Calculated properties

crystal & case & functional & remark & result \\
\hline
free-standing (001) slab of antipolar orthorhombic (Pbca) ZrO$_{2}$ with 6 cation layers & reference cell for hkl: 10.1 × 5.3 × 5.1 Å, adsorbate loading per face: 2 H$_{2}$O per 53 Å² & r2SCAN+rVV10 & not checked against measurements & cation layer 1–2 spacing change vs. bulk (layer 1 at surface, avg. of both sides) -2.4 %; cation layer 2–3 spacing change vs. bulk (layer 1 at surface, avg. of both sides) -0.1 %; cation layer 3–4 spacing change vs. bulk (layer 1 at surface, avg. of both sides) -0.3 % \\
a free-standing (001) film of 8 cation layers cut from monoclinic (P21/c) Hf0.5Zr0.5O2 & Hf and Zr in alternate planes, with 2 H2O taken up on each face per 27 Å² cell & r2SCAN+rVV10 & not checked against measurements; sensitive to the arrangement of H & interlayer relaxation between cation layers 1 and 2 relative to the bulk (numbered from the surface with the higher vacuum level) 1.1 %; interlayer relaxation between cation layers 2 and 3 relative to the bulk (numbered from the surface with the higher vacuum level) 0.1 %; interlayer relaxation between cation layers 3 and 4 relative to the bulk (numbered from the surface with the higher vacuum level) 0.1 %; interlayer relaxation between cation layers 4 and 5 relative to the bulk (numbered from the surface with the higher vacuum level) 0.0 %; interlayer relaxation between cation layers 5 and 6 relative to the bulk (numbered from the surface with the higher vacuum level) 0.0 %; interlayer relaxation between cation layers 6 and 7 relative to the bulk (numbered from the surface with the higher vacuum level) 0.0 % \\
isolated slab with 5 metal-atom layers built from bulk P21/c HfO$_{2}$ in the (-111) orientation & 44 Å² surface cell, 5 H$_{2}$O added to each of the top and bottom faces & r2SCAN+rVV10 & not checked against measurements & cation layer 1–2 spacing change vs. bulk (layer 1 at surface, avg. of both sides) -0.1 %; cation layer 2–3 spacing change vs. bulk (layer 1 at surface, avg. of both sides) 0.1 % \\